DFT results

With r2SCAN, we obtain for a self-supporting film (orientation (110), thickness 4.02 nm) of AlIr [Pm-3m] (19 monolayers, 300 K, transport along [1-10]) (remark: not checked against measurements) a width-normalised ballistic conductance for a chemical potential shift of -0.2 eV of 13.0 G₀/nm, a width-normalised ballistic conductance for a chemical potential shift of -0.1 eV of 13.6 G₀/nm, a width-normalised ballistic conductance for a chemical potential shift of +0.1 eV of 14.0 G₀/nm and a width-normalised ballistic conductance for a chemical potential shift of +0.2 eV of 15.7 G₀/nm. With PBEsol on rescaled r2SCAN geometries, we obtain for a self-supporting film (orientation (001), thickness 0.21 nm) of TiSi2 (titanium disilicide) [Fddd] (1 layer of atoms, conduction along [100] at a temperature of 300 K, axes a, b, c in order of increasing length) (remark: not checked against measurements) a width-normalised ballistic conductance for a chemical potential shift of -0.2 eV of 4.91 G₀/nm, a width-normalised ballistic conductance for a chemical potential shift of -0.1 eV of 4.83 G₀/nm, a width-normalised ballistic conductance for a chemical potential shift of +0.1 eV of 4.73 G₀/nm and a width-normalised ballistic conductance for a chemical potential shift of +0.2 eV of 4.80 G₀/nm. Calculations on a free-standing 0.23 nm thick (100) film of ZrN [Fm-3m] (1 atomic layer, 300 K, current along [001]) with RPBE on rescaled r2SCAN geometries (remark: not checked against measurements; a slightly lower magnetic state may exist) yield a ballistic conductance per unit width G/W of 4.42 G₀/nm, a ballistic Landauer conductance per cross-sectional area G/A of 1.49 ×10¹⁵ S/m², a ballistic conductance per unit area normalised by its bulk value of 1.44 and a fraction of bulk conductivity at the same constant scattering time of 0.753. Calculations on a self-supporting film (orientation (100), thickness 0.88 nm) of CoSi (cobalt monosilicide) [P2_13] (thickness: 16 atomic layers, termination on both faces: Co/Si cut 0.87 Å above the next Co/Si layer, temperature: 300 K, current direction: less conductive in-plane <100>) with PBEsol + non-self-consistent spin-orbit coupling on rescaled r2SCAN geometries (remark: not checked against measurements; functionals differ widely on its moments) yield a width-normalised ballistic conductance for a chemical potential shift of -0.2 eV of 3.71 G₀/nm, a width-normalised ballistic conductance for a chemical potential shift of -0.1 eV of 3.87 G₀/nm, a width-normalised ballistic conductance for a chemical potential shift of +0.1 eV of 4.79 G₀/nm and a width-normalised ballistic conductance for a chemical potential shift of +0.2 eV of 4.00 G₀/nm. With RPBE on rescaled r2SCAN geometries, we obtain for a self-supporting film (orientation (110), thickness 3.05 nm) of NiSi2 (nickel disilicide) [Fm-3m] (16 monolayers, 300 K, transport along [1-10]) (remark: not checked against measurements) a width-normalised ballistic conductance for a chemical potential shift of -0.2 eV of 17.2 G₀/nm, a width-normalised ballistic conductance for a chemical potential shift of -0.1 eV of 18.0 G₀/nm, a width-normalised ballistic conductance for a chemical potential shift of +0.1 eV of 18.7 G₀/nm and a width-normalised ballistic conductance for a chemical potential shift of +0.2 eV of 21.2 G₀/nm. Calculations on a self-supporting film (orientation (110), thickness 1.14 nm) of WSi2 (tungsten disilicide) [I4/mmm] (5 monolayers, 300 K, transport along [1-10]) with PBEsol + non-self-consistent spin-orbit coupling on rescaled r2SCAN geometries (remark: not checked against measurements) yield a width-normalised ballistic conductance for a chemical potential shift of -0.2 eV of 6.41 G₀/nm, a width-normalised ballistic conductance for a chemical potential shift of -0.1 eV of 6.50 G₀/nm, a width-normalised ballistic conductance for a chemical potential shift of +0.1 eV of 6.84 G₀/nm and a width-normalised ballistic conductance for a chemical potential shift of +0.2 eV of 7.20 G₀/nm. With r2SCAN, we obtain for a self-supporting film (orientation (100), thickness 0.43 nm) of NiAl (nickel monoaluminide) [Pm-3m] (3-atomic-layer slab, Al termination on both surfaces, 300 K, current ∥ [011]) (remark: not checked against measurements) a width-normalised ballistic conductance for a chemical potential shift of -0.2 eV of 7.27 G₀/nm, a width-normalised ballistic conductance for a chemical potential shift of -0.1 eV of 8.14 G₀/nm, a width-normalised ballistic conductance for a chemical potential shift of +0.1 eV of 8.74 G₀/nm and a width-normalised ballistic conductance for a chemical potential shift of +0.2 eV of 8.83 G₀/nm. With PBEsol on rescaled r2SCAN geometries, we obtain for a self-supporting film (orientation (110), thickness 2.95 nm) of RuAl (ruthenium aluminide) [Pm-3m] (14 atomic planes, ordered array of 7.9 N adatoms per nm² on the upper surface, at 300 K, current flow in the [001] direction) (remark: not checked against measurements; functionals differ widely on its moments) a ballistic conductance per unit width G/W of 42.0 G₀/nm, a ballistic Landauer conductance per cross-sectional area G/A of 1.10 ×10¹⁵ S/m², a ballistic conductance per unit area normalised by its bulk value of 0.862, a fraction of bulk conductivity at the same constant scattering time of 0.648 and a ballistic conductance relative to the clean film along the same crystal direction of 0.920. With PBEsol on rescaled r2SCAN geometries, we obtain for a self-supporting film (orientation (10-10), thickness 3.09 nm) of Os (osmium) [P6_3/mmc] (26-atomic-layer slab, Os termination on both sides, each cut 0.79 Å above the adjacent layer, 300 K, current ∥ [0001]) (remark: not checked against measurements; functionals differ widely on its moments) a ballistic conductance per unit width G/W of 39.5 G₀/nm, a ballistic Landauer conductance per cross-sectional area G/A of 0.994 ×10¹⁵ S/m², a ballistic conductance per unit area normalised by its bulk value of 0.688 and a fraction of bulk conductivity at the same constant scattering time of 0.519. With PBEsol + non-self-consistent spin-orbit coupling on rescaled r2SCAN geometries, we obtain for a self-supporting film (orientation (111), thickness 0.76 nm) of RuSi (ruthenium monosilicide) [Pm-3m] (9-atomic-layer slab, Si termination on both surfaces, 300 K, current ∥ [1-21]) (remark: not checked against measurements) a ballistic conductance per unit width G/W of 6.58 G₀/nm, a ballistic Landauer conductance per cross-sectional area G/A of 0.674 ×10¹⁵ S/m², a ballistic conductance per unit area normalised by its bulk value of 1.55 and a fraction of bulk conductivity at the same constant scattering time of 0.854. Calculations on a self-supporting film (orientation (0001), thickness 2.41 nm) of WC (tungsten carbide) [P-6m2] (17-atomic-layer slab, W termination on both surfaces, 300 K, current ∥ [11-20]) with RPBE on rescaled r2SCAN geometries (remark: not checked against measurements) yield a width-normalised ballistic conductance for a chemical potential shift of -0.2 eV of 13.3 G₀/nm, a width-normalised ballistic conductance for a chemical potential shift of -0.1 eV of 11.4 G₀/nm, a width-normalised ballistic conductance for a chemical potential shift of +0.1 eV of 8.93 G₀/nm and a width-normalised ballistic conductance for a chemical potential shift of +0.2 eV of 8.03 G₀/nm. With RPBE on rescaled r2SCAN geometries, we obtain for a self-supporting film (orientation (100), thickness 1.16 nm) of Ir (iridium) [Fm-3m] (6 atomic planes, ordered array of 6.7 N adatoms per nm² on the upper surface, at 300 K, current flow in the [011] direction) (remark: not checked against measurements) a ballistic conductance per unit width G/W of 18.8 G₀/nm, a ballistic Landauer conductance per cross-sectional area G/A of 1.25 ×10¹⁵ S/m², a ballistic conductance per unit area normalised by its bulk value of 0.627, a fraction of bulk conductivity at the same constant scattering time of 0.411 and a ballistic conductance relative to the clean film along the same crystal direction of 0.744.